Simulation summary

At the PET-OMat-S (machine-learned potential) level, Cu4Ni2Sn3Sb3 [R32] shows a V/N of 18.7 Å³ per atom.